{"formula": "isolated slab with 4 metal-atom layers built from bulk ferroelectric Pca21 HfO2 in the (001) orientation", "case": "P along c, adsorption of 1 OH⁻ on the P+ surface and 1 H⁺ on the P− surface per 26 Å²", "xc": "r2SCAN+rVV10", "remark": "not checked against measurements", "in-plane surface stress τ in the direction of the 5.01 Å cell vector (positive in tension) [N/m]": 1.83, "surface stress ⊥ 5.01 Å cell edge (+ tensile, − compressive) [N/m]": -0.61, "magnitude of the surface shear stress along the 5.01 Å cell edge [N/m]": 2.70}